With DFT (LDA), we obtain for a 2D form of rhombohedral ordered In0.5Ga0.5Se [R3m] (thickness 1 layer) (remark: doubtful) an E_vac − E_CBM of 4.63 eV.

With DFT (PBE), we obtain for GaAl3PSb2As [Pm] (remark: doubtful: the gap is so narrow that the bands may be inverted) a m_e* of 0.11 m₀.

Calculations on a neutral Mg-on-Mn antisite in MgMnO3 ilmenite (40-atom cell, chemical potentials of the pure elements) with revTPSS (remark: doubtful: it includes the strain energy of another functional's geometry) yield a formation energy E_f of 1.77 eV.

Calculations on the (110) surface of ZnTe [F-43m] (17.3 Å film) with BLYP+U yield a theoretical smallest valence-to-conduction band gap at the same k-point of 1.836 eV. When bulk ZnTe (F-43m) is measured, the band gap is 2.2 eV (approximate).